- H-decorated O vacancy near the interface of amorphous La<sub>2</sub>O<sub>3</sub> on amorphous SiO<sub>2</sub>, 1.8 Å into the amorphous La2O3 from interface 1: HSE (remark: one site in one model; a lower electronic state wasn't relaxed; not checked against measurements) E<sub>bind</sub> (> 0 if bound) relative to interstitial H 5.5 Å into amorphous La<sub>2</sub>O<sub>3</sub>, E<sub>F</sub> at CBM (a-La<sub>2</sub>O<sub>3</sub>) 0.17 eV
- fluorinated monoclinic HfO2(001), with 7.6 bridging F per nm², then modified (added HF: 0.9 per nm²), recoil ejection of F from the surface, kick along the outward normal to the F atom, which has 1 F-Hf bond to the surface and is outermost, 1.06 nm² cell at 0 K, one trajectory after a recoil of 8.155 eV: r2SCAN molecular dynamics (remark: the fragment may still share charge with the slab where its flight was stopped) potential energy change at 6.09 fs 1.31 eV, potential energy change at 12.93 fs 2.89 eV, potential energy change at 19.37 fs 3.87 eV, potential energy change at 28.06 fs 4.73 eV, potential energy change at 37.06 fs 5.28 eV, potential energy change at 47.56 fs 5.58 eV
- ordered Hf<sub>0.5</sub>Zr<sub>0.5</sub>O<sub>2</sub> (space group Pc, monoclinic), O-site C, on the O site with 1 Hf + 2 Zr neighbours at a mean 2.11 Å, net spin 1 μB at charge +1 and 0 μB at charge 0, in a metastable form at charge +1: r²SCAN (remark: one charge is never the lowest (negative U); the host also self-traps holes; such energies were too low in their lab check) vertical PL energy, valence band hole captured by the defect at q = 0 1.19 eV, E<sub>abs</sub> for hole photoemission to the valence band from q = +1 (vertical) 3.24 eV
- ordered GeSe<sub>0.25</sub>S<sub>0.75</sub> (space group P-1, triclinic), Ge-site Ir, an ordered alloy, on the 2i site with 2 S + 1 Se neighbours at a mean 2.48 Å: DD-RSH-CAM (remark: spin-orbit coupling matters here, and is left out; less sure for a partly filled d or f shell; a charge may not be stable) (+1/0) defect level above the top of the valence band 0.70 eV, (+1/0) defect level below the bottom of the conduction band 0.87 eV, (0/−1) defect level above the top of the valence band 0.81 eV, (0/−1) defect level below the bottom of the conduction band 0.76 eV, (−1/−2) defect level above the top of the valence band 1.23 eV, (−1/−2) defect level below the bottom of the conduction band 0.34 eV